Compound  Space group  Theory  Result
NpHgRbTe₃  Cmcm, orthorhombic  r2SCAN+rVV10 shifted to the HSE06 gap  refractive index in the long-wavelength limit 2.71; electronic dielectric constant 7.35; index of refraction at 589 nm 3.17; Δn (long-wavelength limit) 0.253; refractive-index anisotropy at 589 nm 0.780; direct-transition absorption onset at α = 1 × 10⁴ cm⁻¹ 1.86 eV
Ca₄BaTe₅  C2/m, monoclinic  r2SCAN+rVV10 shifted to the HSE06 gap  refractive index in the long-wavelength limit 2.42; electronic dielectric constant 5.85; index of refraction at 589 nm 2.61; Δn (long-wavelength limit) 0.006; refractive-index anisotropy at 589 nm 0.010; direct-transition absorption onset at α = 1 × 10⁴ cm⁻¹ 3.06 eV
NiKRbBr₄  P2₁/m, monoclinic  r2SCAN+U+rVV10 shifted to the HSE06 gap  refractive index in the long-wavelength limit 1.74; electronic dielectric constant 3.03; index of refraction at 589 nm 1.78; Δn (long-wavelength limit) 0.047; refractive-index anisotropy at 589 nm 0.056; Abbe value 22
Al₂Bi₂Ag₂S₃Cl₈  P6̄2c, hexagonal  r2SCAN+rVV10 shifted to the HSE06 gap  refractive index in the long-wavelength limit 2.10; electronic dielectric constant 4.41; index of refraction at 589 nm 2.21; Δn (long-wavelength limit) 0.081; refractive-index anisotropy at 589 nm 0.129; Abbe value 12
Ti₂Ba₃S₇  I4/mmm, tetragonal  r2SCAN shifted to the HSE06 gap  refractive index in the long-wavelength limit 3.20; electronic dielectric constant 10.3; index of refraction at 589 nm 3.90; Δn (long-wavelength limit) 0.299; refractive-index anisotropy at 589 nm 0.095; direct-transition absorption onset at α = 1 × 10⁴ cm⁻¹ 0.82 eV
InBiBa₂Te₅  Cmc2₁, orthorhombic  r2SCAN+rVV10 shifted to the HSE06 gap  refractive index in the long-wavelength limit 3.10; electronic dielectric constant 9.58; index of refraction at 589 nm 3.81; Δn (long-wavelength limit) 0.248; refractive-index anisotropy at 589 nm 0.683; direct-transition absorption onset at α = 1 × 10⁴ cm⁻¹ 1.59 eV
SnTi₂CaO₆  Amm2, orthorhombic  r2SCAN shifted to the HSE06 gap  refractive index in the long-wavelength limit 2.20; electronic dielectric constant 4.83; index of refraction at 589 nm 2.28; Δn (long-wavelength limit) 0.050; refractive-index anisotropy at 589 nm 0.050; Abbe value 18
SrGe₆N₈  Imm2, orthorhombic  r2SCAN shifted to the HSE06 gap  refractive index in the long-wavelength limit 2.17; electronic dielectric constant 4.70; index of refraction at 589 nm 2.23; Δn (long-wavelength limit) 0.027; refractive-index anisotropy at 589 nm 0.035; Abbe value 27
InTlF₄  C2/c, monoclinic  r2SCAN shifted to the HSE06 gap  refractive index in the long-wavelength limit 1.69; electronic dielectric constant 2.87; index of refraction at 589 nm 1.72; Δn (long-wavelength limit) 0.020; refractive-index anisotropy at 589 nm 0.023; Abbe value 32
Ag₃AsSe₄  Pmn2₁, orthorhombic  r2SCAN+rVV10 shifted to the HSE06 gap  refractive index in the long-wavelength limit 3.10; electronic dielectric constant 9.62; index of refraction at 589 nm 3.66; Δn (long-wavelength limit) 0.079; refractive-index anisotropy at 589 nm 0.807; direct-transition absorption onset at α = 1 × 10⁴ cm⁻¹ 1.05 eV
C₂₂H₃₀N₁₂NiO₈  P1̄, triclinic  r2SCAN+rVV10 shifted to the HSE06 gap  refractive index in the long-wavelength limit 1.70; electronic dielectric constant 2.90; index of refraction at 589 nm 1.73; Δn (long-wavelength limit) 0.203; refractive-index anisotropy at 589 nm 0.216; Abbe value 32
TlCaSeCl  R3m  r2SCAN+rVV10 shifted to the HSE06 gap  refractive index in the long-wavelength limit 2.26; electronic dielectric constant 5.10; index of refraction at 589 nm 2.39; Δn (long-wavelength limit) 0.009; refractive-index anisotropy at 589 nm 0.002; Abbe value 12
MgZnSe2  P-4m2  r2SCAN+rVV10 shifted to the HSE06 gap  refractive index in the long-wavelength limit 2.27; electronic dielectric constant 5.15; index of refraction at 589 nm 2.39; Δn (long-wavelength limit) 0.012; refractive-index anisotropy at 589 nm 0.016; Abbe value 14
Cs3AsO4  Pnma  r2SCAN shifted to the HSE06 gap  refractive index in the long-wavelength limit 1.68; electronic dielectric constant 2.81; index of refraction at 589 nm 1.70; Δn (long-wavelength limit) 0.003; refractive-index anisotropy at 589 nm 0.003; Abbe value 49
Fr₂P₃  Fmmm, orthorhombic  r2SCAN+rVV10 shifted to the HSE06 gap  refractive index in the long-wavelength limit 2.46; electronic dielectric constant 6.04; index of refraction at 589 nm 3.44; Δn (long-wavelength limit) 0.519; refractive-index anisotropy at 589 nm 2.085; direct-transition absorption onset at α = 1 × 10⁴ cm⁻¹ 1.84 eV
Rb₃NpO₄(OH)₂·3H₂O  C2/c, monoclinic  r2SCAN shifted to the HSE06 gap  refractive index in the long-wavelength limit 1.65; electronic dielectric constant 2.74; index of refraction at 589 nm 1.68; Δn (long-wavelength limit) 0.144; refractive-index anisotropy at 589 nm 0.155; Abbe value 38
Rb2ZrTe3  P21/c  r2SCAN+rVV10 shifted to the HSE06 gap  refractive index in the long-wavelength limit 3.07; electronic dielectric constant 9.43; index of refraction at 589 nm 3.32; Δn (long-wavelength limit) 1.157; refractive-index anisotropy at 589 nm 0.104; direct-transition absorption onset at α = 1 × 10⁴ cm⁻¹ 0.80 eV
NaCsB₂Cl₈  P3̄, trigonal  r2SCAN+rVV10 shifted to the HSE06 gap  refractive index in the long-wavelength limit 1.68; electronic dielectric constant 2.84; index of refraction at 589 nm 1.70; Δn (long-wavelength limit) 0.007; refractive-index anisotropy at 589 nm 0.008; Abbe value 54
Bi₄Ca₂Sr₃  P2₁/c, monoclinic  r2SCAN+rVV10 shifted to the HSE06 gap  refractive index in the long-wavelength limit 3.59; electronic dielectric constant 12.9; index of refraction at 589 nm 4.20; Δn (long-wavelength limit) 0.345; refractive-index anisotropy at 589 nm 0.292; direct-transition absorption onset at α = 1 × 10⁴ cm⁻¹ 0.58 eV
KBaCoH6  F-43m  r2SCAN shifted to the HSE06 gap  refractive index in the long-wavelength limit 1.78; electronic dielectric constant 3.18; index of refraction at 589 nm 1.82; Abbe value 34; direct-transition absorption onset at α = 1 × 10⁴ cm⁻¹ 4.45 eV; calculated absorption threshold measured from the band-gap energy 0.15 eV
HfP₄S₁₂  I4₁/a, tetragonal  r2SCAN shifted to the HSE06 gap  refractive index in the long-wavelength limit 2.39; electronic dielectric constant 5.69; index of refraction at 589 nm 2.53; Δn (long-wavelength limit) 0.247; refractive-index anisotropy at 589 nm 0.306; Abbe value 11
PuCs₂O₂Br₄  C2/m, monoclinic  r2SCAN+rVV10 shifted to the HSE06 gap  refractive index in the long-wavelength limit 1.85; electronic dielectric constant 3.43; index of refraction at 589 nm 2.05; Δn (long-wavelength limit) 0.091; refractive-index anisotropy at 589 nm 0.276; direct-transition absorption onset at α = 1 × 10⁴ cm⁻¹ 2.15 eV
Ti₇LiCs₃O₁₆  P1, triclinic  r2SCAN shifted to the HSE06 gap  refractive index in the long-wavelength limit 2.02; electronic dielectric constant 4.06; index of refraction at 589 nm 2.07; Δn (long-wavelength limit) 0.164; refractive-index anisotropy at 589 nm 0.184; Abbe value 27
ULiSiO₅  C2/c, monoclinic  r2SCAN+U shifted to the HSE06 gap  refractive index in the long-wavelength limit 1.80; electronic dielectric constant 3.24; index of refraction at 589 nm 1.83; Δn (long-wavelength limit) 0.061; refractive-index anisotropy at 589 nm 0.066; Abbe value 35